amorphous ternary oxide containing indium and zinc in a mole ratio of 1 to 2, O atom (bonded to 2 In and 2 Zn at 1.90 to 2.09 Å), defect-free, quenched sample 2 by LAK on r²SCAN geometries (remark: such values missed their lab check; a learned potential made the glass) => ¹⁷O quadrupolar coupling constant C_Q 2.16 MHz
amorphous InGaZnO_x (In/Ga/Zn molar ratio 3/2/1), O atom (bonded to 1 In and 2 Ga at 1.83 to 2.08 Å), defect-free, quenched sample 2 by r²SCAN with semicore states (remark: such values missed their lab check; a learned potential made the glass) => ¹⁷O quadrupolar coupling constant C_Q 5.01 MHz
amorphous form of InGaZnO4, O atom (bonded to 3 Ga; 3.76 Å from the defect) at interstitial H (charge +1; as a hydroxyl; nearest metals Ga at 2.5 Å, In at 2.6 Å, In at 2.7 Å, In at 2.9 Å and Ga at 2.9 Å) by LAK on r²SCAN geometries (remark: such values missed their lab check; a learned potential made the glass; includes a lasting rearrangement of the glass) => ¹⁷O quadrupolar coupling constant C_Q 4.52 MHz
amorphous form of Ga2O3, O atom (bonded to 3 Ga; 3.10 Å from the defect) at an O vacancy holding two H (charge +2; as one H on metal and a hydroxyl; the missing O was bonded to 4 Ga; nearest metals Ga at 1.8 Å, Ga at 2.1 Å, Ga at 2.2 Å, Ga at 2.4 Å and Ga at 3.3 Å) by r2SCAN meta-GGA (remark: such values missed their lab check; a learned potential made the glass) => ¹⁷O quadrupolar coupling constant C_Q 5.68 MHz, EFG asymmetry parameter η 0.57
amorphous InGaZnO_x (In/Ga/Zn molar ratio 10/1/1), O atom (bonded to 4 In; 3.11 Å from the defect) at an O vacancy holding two H (charge +2; as one H on metal and a hydroxyl; the missing O was bonded to 3 In; nearest metals In at 1.8 Å, In at 2.3 Å, In at 2.3 Å, In at 3.2 Å and In at 3.6 Å) by HSE06 on r²SCAN geometries (remark: such values missed their lab check; a learned potential made the glass) => ¹⁷O quadrupolar coupling constant C_Q -1.26 MHz
amorphous InGaZnO_x (In/Ga/Zn molar ratio 4/1/1), O atom (bonded to 3 In and 1 Ga; 3.98 Å from the defect) at interstitial H (charge +1; as a hydroxyl; nearest metals In at 2.7 Å, In at 2.8 Å, In at 2.9 Å, In at 3.0 Å and In at 3.1 Å) by r2SCAN meta-GGA (remark: such values missed their lab check; a learned potential made the glass; includes a lasting rearrangement of the glass) => ¹⁷O quadrupolar coupling constant C_Q -1.68 MHz, EFG asymmetry parameter η 0.81
amorphous Ga-Zn oxide (Ga:Zn = 5:1), O atom (bonded to 2 Ga and 1 Zn; 2.46 Å from the defect) at interstitial H (charge -1; as H on metal; nearest metals Ga at 1.7 Å, Ga at 2.0 Å, Ga at 2.5 Å, Zn at 2.9 Å and Ga at 3.1 Å) by r2SCAN meta-GGA (remark: such values missed their lab check; a learned potential made the glass; usually not the lowest form at this charge) => ¹⁷O quadrupolar coupling constant C_Q 5.86 MHz, EFG asymmetry parameter η 0.32
amorphous ternary oxide containing indium and gallium in a mole ratio of 1 to 1, O atom (bonded to 2 In and 2 Ga; 3.37 Å from the defect) at interstitial H (charge -1; as a hydroxyl; nearest metals Ga at 2.5 Å, In at 2.7 Å, Ga at 2.8 Å, In at 3.1 Å and Ga at 3.3 Å) by r2SCAN meta-GGA (remark: such values missed their lab check; a learned potential made the glass; it may ionize in a larger cell; metals trap two of the electrons, and in HSE06 such forms are almost never as stable as charge +1; includes a lasting rearrangement of the glass; the sign means little, as η is near 1) => ¹⁷O quadrupolar coupling constant C_Q 3.17 MHz, EFG asymmetry parameter η 0.96
amorphous InGaZnO_x (In/Ga/Zn molar ratio 2/1/1), O atom (bonded to 1 In and 2 Ga; 3.66 Å from the defect) at an O vacancy holding one H (charge -1; as H on metal; the missing O was bonded to 1 In, 1 Ga and 1 Zn; nearest metals In at 2.2 Å, In at 2.6 Å, Ga at 3.3 Å, Zn at 3.6 Å and Ga at 3.8 Å) by LAK on r²SCAN geometries (remark: such values missed their lab check; a learned potential made the glass; it may ionize in a larger cell; metals trap two of the electrons, and in HSE06 such forms are almost never as stable as charge +1; includes a lasting rearrangement of the glass) => ¹⁷O quadrupolar coupling constant C_Q 5.10 MHz
amorphous ternary oxide containing gallium and zinc in a mole ratio of 1 to 1, O atom (bonded to 1 Ga and 2 Zn at 1.80 to 1.93 Å) (the lower in coupling of 2 such), defect-free, quenched sample 1 by r2SCAN meta-GGA (remark: such values missed their lab check; a learned potential made the glass) => ¹⁷O quadrupolar coupling constant C_Q 4.68 MHz, EFG asymmetry parameter η 0.51
amorphous InGaZnO_x (In/Ga/Zn molar ratio 1/1/2), O atom (bonded to 1 In, 2 Ga and 1 Zn; 3.19 Å from the defect) at an O vacancy (charge +2; the missing O was bonded to 2 In and 1 Ga; nearest metals In at 2.2 Å, Ga at 2.5 Å, In at 2.5 Å, Zn at 3.4 Å and In at 3.9 Å) by LAK on r²SCAN geometries (remark: such values missed their lab check; a learned potential made the glass; includes a lasting rearrangement of the glass) => ¹⁷O quadrupolar coupling constant C_Q 3.02 MHz
amorphous InGaZnO_x (In/Ga/Zn molar ratio 1/4/1), O atom (bonded to 2 Ga and 2 Zn; 3.86 Å from the defect) at interstitial H (charge -1; as H on metal; nearest metals In at 1.9 Å, In at 2.0 Å, Zn at 2.8 Å, In at 2.9 Å and Ga at 3.2 Å) by HSE06 on r²SCAN geometries (remark: such values missed their lab check; a learned potential made the glass; usually not the lowest form at this charge) => ¹⁷O quadrupolar coupling constant C_Q 2.67 MHz